DFT results

## amorphous indium zinc oxide with an atomic In:Zn ratio of 5:1, In atom (bonded to 5 O; 2.68 Å from the defect) at interstitial H (charge -1; as H on metal; nearest metals In at 1.8 Å, In at 2.6 Å, In at 2.7 Å, In at 3.0 Å and In at 3.1 Å)
LAK on r2SCAN geometries results
remark: such values missed their lab check, which had only other elements; a learned potential made the glass; usually not the lowest form at this charge
¹¹⁵In NMR quadrupolar coupling parameter C_Q: 303 MHz

## a-In–Ga–Zn–O with cation ratio In:Ga:Zn = 1:3:6, Zn atom (bonded to 4 O; 3.68 Å from the defect) at an O vacancy holding one H (charge -1; as H on metal; the missing O was bonded to 1 Ga and 3 Zn; nearest metals Ga at 1.8 Å, Zn at 1.9 Å, Zn at 2.2 Å, Zn at 2.6 Å and Zn at 3.3 Å)
DFT-r2SCAN results
remark: not checked against measurements; a learned potential made the glass; metals trap two of the electrons, and in HSE06 such forms are almost never as stable as charge +1; without the cell's charged background, about 0.2 eV higher per unit of positive charge; with the core hole its sign may differ
Zn 1s binding energy shift in the initial-state approximation, relative to the Zn mean in the pristine film: -0.17 eV
initial-state ΔBE(Zn 1s) vs. the same atom without the defect: 0.07 eV

## Ru(0001) surface with a monolayer of hydrogen adsorbed at fcc hollow sites, Br atom (bonded to 3 Ru of the surface) of reacted Br2 (split into 2 × Br (on Ru)), coverage = 0.99/nm2
PBEsol ΔSCF on r2SCAN+rVV10 geometries results
remark: not checked against measurements; other products may be lower
change in Br 3d5/2 binding energy from that of Br bonded to Br in Br2 vapour, after adding the surface's pre-adsorption work function: -3.29 eV

## clean W(110) surface, reaction MoCl5 → MoCl4* + Cl* at a full inhibitor layer of methanesulfonic acid (bound by MeSO3H → CH3SO3* + ½ H2; 6.1 per nm²), 1.48 nm² surface unit cell, gas-phase pressure of 10 Pa
transition-state theory on rev-vdW-DF2//r2SCAN+rVV10 results
remark: not checked against measurements; each molecule is taken to wait as the bound ion; from a constrained structure, not a true saddle; the adsorbed precursor is ionized, so this holds only at about one per cell; the final products' energy is unknown; with estimated vibrations
log₁₀ of the net reaction rate per surface site (s⁻¹) at 250 °C, side reactions ignored: -33.0
log₁₀ of the net reaction rate per surface site (s⁻¹) at 400 °C, side reactions ignored: -24.7
log₁₀ of the net reaction rate per surface site (s⁻¹) at 550 °C, side reactions ignored: -20.4

## fluorinated α-Al2O3(0001) with 15.3 F/nm², ligand transfer F* + Hacac → acac* + HF, which hands acac to a top Al atom (originally bonded to 3 O and 3 F), periodic surface cell, 1.37 nm² in area
RPBE//r2SCAN+rVV10 results
remark: not checked against measurements; a surface atom is also pulled from its site
energy of the adsorbed products relative to the separated reactants, before desorption: 2.00 eV

## appearance of Cl⁺ from gaseous GeCl3(OAc) under electron impact (co-products: GeCl2(OAc) + 2 e⁻)
B2GP-PLYP-D3(BJ)//ωB97X-D3(BJ) results
remark: not checked against measurements
thermochemical onset at 0 K: 16.65 eV

## Mg + Ti system (two neutral atoms in free space), lowest potential curve found, separated-atom asymptote set to zero
scalar-relativistic r2SCAN results
remark: not checked against measurements; r2SCAN's free Ti atom has a configuration that isn't the lowest in CCSD(T)
pair interaction energy at an interatomic distance of 0.8 Å: 147.3 eV
pair interaction energy at an interatomic distance of 0.9 Å: 101.6 eV
pair interaction energy at an interatomic distance of 1 Å: 67.75 eV
pair interaction energy at an interatomic distance of 1.1 Å: 44.47 eV
pair interaction energy at an interatomic distance of 1.2 Å: 29.41 eV
pair interaction energy at an interatomic distance of 1.3 Å: 19.87 eV

## the gas-phase dissociative electron attachment e⁻ + MoCl2(NH2) → MoCl2⁻ + NH2
r2SCAN-D4//ωB97X-D3(BJ) results
remark: not checked against measurements
thermochemical onset at 0 K: 1.24 eV

## nitrogen substituting for oxygen in amorphous InGaZnO4 generated with a cooling rate of 270 K/ps, where the host O had one 1.93 Å bond to Zn and two bonds to In of 2.06 and 2.13 Å
HSE06 (relaxed in HSE06) results
remark: a learned potential made the glass; not checked against measurements, and a related check on crystals missed; one site in one model; includes a lasting rearrangement of the glass
effective U parameter (correlation energy): 1.02 eV

## slab of GaN with Si3N4-covered polar faces, Ga atom (bonded to 3 N at 1.98 to 2.01 Å and 1 Si at 2.52 Å; 0.0 Å from the defect's centre; 0.5 Å into the GaN from the interface at the Ga face (0001) of GaN) at a Ga dangling bond (backed by three N) (charge -1; 0.5 Å into the GaN from the interface at the Ga face (0001) of GaN) in a stack
HSE06 ΔSCF results
remark: atoms' shifts narrowly missed their lab check; one small model of the interface; the defect has rebonded away from its first site
ΔE_B(Ga 2p) relative to the same atom in the defect-free system: -0.43 eV

## the gas-phase dissociation PMe2(NCO) → PMe(NCO) + CH3
CCSD(T)//ωB97X-D3(BJ) results
remark: not checked against measurements
bond strength (BDE, 0 K): 3.04 eV

## silicon (001) (clean, 2x1 reconstruction), band of the symmetric Ge-H stretch of GeH3 bonded to Ge (one mode per cell) at the reacting site after the step GeH4(g) → GeH3* + H* (at neighbouring atoms of two dimers in one row (bare Si and bare Ge)), computational cell 2.4 nm² in area
rev-vdW-DF2 results
remark: not checked against measurements; the product may have lower forms
infrared band strength per cell for out-of-plane polarisation: 28 km/mol